First-principles data

When HCOOH adsorbed on Ru(10-15) precovered with 1.2 chd per nm² (1.69 nm² cell, chd: 1,3-cyclohexadiene) is calculated with RPBE//rev-vdW-DF2 (remark: the same calculation in rev-vdW-DF2 missed its lab check on clean surfaces), the adsorbate binding energy (negative = attractive) is -0.31 eV.